| Crystal | Theory | Remark | Result |
|---|---|---|---|
| gallium antimonide (110) [F-43m]/barium stannate (100) [Pm-3m] | r²SCAN+rVV10 | - | work of separation 0.910 J/m²; shortest distance across 1.91 Å; interface dipole 0.213 eV |
| Si3Ge(110) [P-4m2] [diamond structure (100)] on an InGaO3(0001) [P63/mmc] substrate | r²SCAN+rVV10 with HSE06 band edges | - | valence offset (film less substrate) 3.51 eV; conduction offset (film less substrate) 1.04 eV |
| Y2BiO2(001) [I4/mmm]/lithium cyanamide (213) [I4/mmm] | r²SCAN+rVV10 with HSE06 band edges | this method failed a lab check: a barrier's change between two metals on one substrate | electron barrier 1.34 eV; hole barrier 3.58 eV |
| RuTa on amorphous ZrO2 | DFT (r2SCAN) | a learned potential made the glass; this method failed a lab check: effective work function on HfO₂ | effective work function 4.12 eV |
| tungsten carbide (10-11) [P-6m2]/germanium selenide (100) [Pnma] | r²SCAN+rVV10 | - | shortest distance across 2.12 Å; interface dipole 0.313 eV |
| I41/amd Sn(110) on P21212 Pd7Se4(110) | r²SCAN+rVV10 | - | work of separation 2.24 J/m²; shortest distance across 2.57 Å; contact potential -0.537 eV |
| nickel ditelluride (0001) [P-3m1]/barium titanate (100) [P4mm] | r²SCAN+rVV10 with HSE06 band edges | this method failed a lab check: a barrier's change between two metals on one substrate | electron barrier 0.743 eV; hole barrier 2.54 eV |
| bilayer with WTeS on top of MoSeTe | HSE06 with r²SCAN's spin-orbit shift | - | calculated lower sheet's gap 1.59 eV; calculated upper sheet's gap 1.65 eV |
| Lu3Si5/InGaP2(001) Schottky contact | r²SCAN with HSE06 band edges | this method failed a lab check: a barrier's change between two contacts on one III–V crystal; this method failed a lab check: a barrier's change between two nitrides or other such compounds on Si or Ge | electron barrier 0.551 eV; hole barrier 1.18 eV |
| Cmcm CrB(010) on P63/mmc MoSe2(0001) | r²SCAN+rVV10 | - | shortest distance across 2.37 Å; interface dipole -0.147 eV |
| aluminum fluoride (0001) [R-3c]/platinum tetrafluoride (100) [Fdd2] | r²SCAN+rVV10 | - | work of separation 1.71 J/m²; shortest distance across 1.92 Å; interface dipole 0.423 eV |
| Pnma LaBO3(101) on P21/c TaON(100) | r²SCAN+rVV10 with HSE06 band edges | - | valence offset (film less substrate) -0.637 eV; conduction offset (film less substrate) 3.02 eV |
| PtCoO2(01-12) [R-3m]/germanium(110) [Fd-3m] | r²SCAN+rVV10 | - | shortest distance across 1.94 Å; interface dipole 0.449 eV |
| niobium diselenide (0001) [P63/mmc]/barium stannate (100) [Pm-3m] | r²SCAN+rVV10 | this method failed a lab check: work of separation | work of separation 0.557 J/m² |
| Fm-3m NbN(100) on Pnma SrH2(001) | r²SCAN+rVV10 | this method failed a lab check: work of separation | work of separation 1.18 J/m² |
| rubidium manganese fluoride (110) [Pm-3m] on a gallium arsenide (110) [F-43m] substrate, lattice match 2 | r²SCAN+rVV10 with HSE06 band edges | - | valence offset (film less substrate) -2.92 eV; conduction offset (film less substrate) 1.26 eV |